* zinc(II) oxide (ZnO) (R-3m), on the lattice of NiO: DFT-PBEsol single-crystal elastic constant C44 109.2 GPa, ν_VRH 0.355, polycrystalline longitudinal sound velocity 7.456 km/s, vt (polycrystal) 3.534 km/s, elastic Debye temperature θD 574.6 K [experiment: unstrained ZnO (P63mc): Poisson's ratio = 0.36 (polycrystal, 298 K), longitudinal speed of sound = 6.33 km/s, transverse speed of sound = 2945 m/s (single crystal, thickness shear mode), Debye temperature = 416 K]
* In2GaAs3 (P3m1): DFT-PBEsol single-crystal elastic constant C44 26.58 GPa, ν_VRH 0.282, Vickers hardness (empirical model) 4.508 GPa, polycrystalline longitudinal sound velocity 4.234 km/s, vt (polycrystal) 2.331 km/s, elastic Debye temperature θD 259.8 K
* Sn2GeSiO8 (I-4): MACE-MPA-0 (machine-learned potential) single-crystal elastic constant C44 27.34 GPa, ν_VRH 0.382, polycrystalline longitudinal sound velocity 6.431 km/s, vt (polycrystal) 2.807 km/s, elastic Debye temperature θD 432.2 K
* MgInAlO4 (R3m): MACE-MPA-0 (machine-learned potential) single-crystal elastic constant C44 72.91 GPa, ν_VRH 0.311, polycrystalline longitudinal sound velocity 7.163 km/s, vt (polycrystal) 3.752 km/s, elastic Debye temperature θD 553.0 K
* Zn7S4Se3 (R3m), R3m order with 29% unlike pairs: Stillinger-Weber (force field) single-crystal elastic constant C44 29.39 GPa, ν_VRH 0.334, polycrystalline longitudinal sound velocity 5.205 km/s, vt (polycrystal) 2.600 km/s, elastic Debye temperature θD 314.1 K
* PbSiGe2 (P-4m2): PET-OMAD-S (machine-learned potential) single-crystal elastic constant C44 31.85 GPa
* LaZn (Pm-3m): DFT-PBE single-crystal elastic constant C44 34.80 GPa, ν_VRH 0.268, polycrystalline longitudinal sound velocity 3.580 km/s, vt (polycrystal) 2.016 km/s, elastic Debye temperature θD 223.3 K
* ZrHfH4 (C2/m): MACE-MPA-0 (machine-learned potential) (remark: doubtful: it relaxed to a cell whose proportions differ from the given one's by over 8%) single-crystal elastic constant C44 35.50 GPa, ν_VRH 0.385, polycrystalline longitudinal sound velocity 5.154 km/s, vt (polycrystal) 2.233 km/s, elastic Debye temperature θD 360.4 K